| Formula | Symmetry | Functional | Result |
|---|---|---|---|
| YTaPd2Sn2 | Pmn21 | r²SCAN | electric field gradient V$_{zz}$ at Y 2.17 ×10²¹ V/m²; Y quadrupolar asymmetry parameter η$_Q$ 0.88; electric field gradient V$_{zz}$ at Ta 6.03 ×10²¹ V/m²; Ta quadrupolar asymmetry parameter η$_Q$ 0.85; Ta quadrupolar coupling magnitude 462 MHz; highest zero-field quadrupole resonance frequency of the Ta nuclei 91.3 MHz |
| La$_3$S$_4$ | I$\bar{4}$3d, No. 220 | r²SCAN | electric field gradient V$_{zz}$ at La 5.04 ×10²¹ V/m²; La quadrupolar asymmetry parameter η$_Q$ 0.00; La quadrupolar coupling magnitude 25.1 MHz; highest zero-field quadrupole resonance frequency of the La nuclei 5.38 MHz; electric field gradient V$_{zz}$ at S 1.47 ×10²¹ V/m²; S quadrupolar asymmetry parameter η$_Q$ 0.00 |
| AgGe$_2$SbTe$_4$ | Fmm2, No. 42 | r2SCAN+rVV10 | electric field gradient V$_{zz}$ at Ag -2.28 ×10²¹ V/m²; Ag quadrupolar asymmetry parameter η$_Q$ 0.41; electric field gradient V$_{zz}$ at Ge 2.56 ×10²¹ V/m²; Ge quadrupolar asymmetry parameter η$_Q$ 0.73; Ge quadrupolar coupling magnitude 12.1 MHz; highest zero-field quadrupole resonance frequency of the Ge nuclei 1.93 MHz |
| C$_{15}$H$_9$BrN$_2$O$_3$S | P$\bar{1}$, No. 2 | r2SCAN+rVV10 | electric field gradient V$_{zz}$ at S 15.7 ×10²¹ V/m²; S quadrupolar asymmetry parameter η$_Q$ 0.64; S quadrupolar coupling magnitude 26.3 MHz; highest zero-field quadrupole resonance frequency of the S nuclei 14.0 MHz; electric field gradient V$_{zz}$ at Br 75.4 ×10²¹ V/m²; Br quadrupolar asymmetry parameter η$_Q$ 0.15 |
| Y$_3$MnGaS$_7$ | P6$_3$, No. 173 | r²SCAN | electric field gradient V$_{zz}$ at Y -5.40 ×10²¹ V/m²; Y quadrupolar asymmetry parameter η$_Q$ 0.15; electric field gradient V$_{zz}$ at Mn -0.14 ×10²¹ V/m²; Mn quadrupolar asymmetry parameter η$_Q$ 0.00; Mn quadrupolar coupling magnitude 1.12 MHz; highest zero-field quadrupole resonance frequency of the Mn nuclei 0.336 MHz |
| SrAuIn2 | Cmcm | r²SCAN | electric field gradient V$_{zz}$ at Sr 4.87 ×10²¹ V/m²; Sr quadrupolar asymmetry parameter η$_Q$ 0.63; Sr quadrupolar coupling magnitude 35.9 MHz; highest zero-field quadrupole resonance frequency of the Sr nuclei 5.79 MHz; electric field gradient V$_{zz}$ at In 6.63 ×10²¹ V/m²; In quadrupolar asymmetry parameter η$_Q$ 0.62 |
| C10H10AuN2O2S8 | P2_1/c, no. 14 | r2SCAN+rVV10 | electric field gradient V$_{zz}$ at N -5.83 ×10²¹ V/m²; N quadrupolar asymmetry parameter η$_Q$ 0.25; N quadrupolar coupling magnitude 2.88 MHz; highest zero-field quadrupole resonance frequency of the N nuclei 2.34 MHz; electric field gradient V$_{zz}$ at O -16.6 ×10²¹ V/m²; O quadrupolar asymmetry parameter η$_Q$ 0.95 |
| LaIr$_2$SnSb | P4/nmm, No. 129 | r²SCAN | electric field gradient V$_{zz}$ at Sb -6.92 ×10²¹ V/m²; Sb quadrupolar asymmetry parameter η$_Q$ 0.00; Sb quadrupolar coupling magnitude 90.9 MHz; highest zero-field quadrupole resonance frequency of the Sb nuclei 27.3 MHz |